DFT results

K2Bi3Pb in R-3m, no. 166 by r²SCAN (remark: doubtful: the k-mesh, or the interpolation on it, may be too coarse) -> E_f -0.4 eV/atom